a-Si₃N₄ with an areal density of 4.3 per nm² for NH₂ and 4.3 per nm² for NH, reaction N-H* + HfCp2Me2 → N-Hf(C5H5)2Me* + CH4 (HfCp2Me2 = bis(cyclopentadienyl)dimethylhafnium), 1.16 nm² periodic slab model by r2SCAN+rVV10 (remark: its edge-sharing tetrahedra may be unusually reactive; one patch of a glass that a learned potential made; the slab has a lower form) -> length of the new Hf-N bond in the product 2.07 Å
α-cristobalite SiO2(101) with 4.9 single silanols per nm², reaction O-Hf(NEtMe)3* + Me2NNH2 → O-Hf(NEtMe)2(NHNMe2)* + HNEtMe (co-reactant's ligand exchange; following O-H* + Hf(NEtMe)4 → O-Hf(NEtMe)3* + HNEtMe; the grafted Hf is bonded to one O and one OH of the surface), 1.63 nm² cell by r2SCAN+rVV10 -> Hf-N bond length of the newly formed bond in the product 2.11 Å, H-O bond length of the newly formed bond in the product 0.98 Å